First-principles data

hexagonal cesium vanadium trichloride (P63/mmc), +0.5% equibiaxial strain in (0001) by DFT (r2SCAN) (remark: doubtful: the run may have ended in a false, metastable or unconverged electronic or spin state) -> strain normal to the (0001) plane -0.155 %
trigonal ordered WSe1.25Te0.75 (P3m1), +1% equibiaxial strain in (0001) by r²SCAN+D3(BJ) -> strain normal to the (0001) plane -0.500 %
rhombohedral BiCsSSe (R3m), +1.6% equibiaxial strain in (0001) by hybrid DFT (HSE06) -> strain normal to the (0001) plane -1.137 %
W4Mo3 (R-3m), +1.2% biaxial strain in the (0001) plane by DFT (r2SCAN) -> strain normal to the (0001) plane -1.015 %
trigonal Al5InP3Sb3 (P3m1), -1.6% equibiaxial strain in (0001) by DFT (r2SCAN) -> strain normal to the (0001) plane 0.817 %
rhombohedral TcCaF6 (R-3), -1% equibiaxial strain in (0001) by DFT-PBEsol -> strain normal to the (0001) plane 1.563 %
rhombohedral GaNiMg2O6 (R3), -0.5% equibiaxial strain in (0001) by DFT (r2SCAN) -> strain normal to the (0001) plane 0.516 %
trigonal Zn4CdMgO6 (P3), -1.5% equibiaxial strain in (0001) by hybrid DFT (HSE06) -> strain normal to the (0001) plane 1.507 %